Simulation summary

GeSi2N4 (P2_1/m) by DFT (r2SCAN) => net spin moment 0.00 μB/atom